Formula & Symmetry & Functional & Remark & Result \\
\hline
YPtAuZn & R3m, No. 160 & r²SCAN & - & zz component of the Pt electric-field-gradient tensor in its principal axis system 20.2 ×10²¹ V/m²; EFG asymmetry parameter η at the Pt site 0.00; zz component of the Au electric-field-gradient tensor in its principal axis system 17.2 ×10²¹ V/m²; EFG asymmetry parameter η at the Au site 0.00 \\
Mn2CoZn & P4mm & r2SCAN + spin-orbit coupling & - & MAE/V -0.83 MJ/m³; MCA energy -0.090 meV per magnetic atom \\
film of a-ScO₁.₀₉N₀.₂₇ on GaN & - & r²SCAN & a learned potential made the glass & insulator density 3.675 g cm⁻³; high-frequency dielectric constant of the insulator 4.837 \\
HfTi2 & P-62m & r²SCAN & - & mean net atomic charge of Ti from Bader analysis 0.34 e \\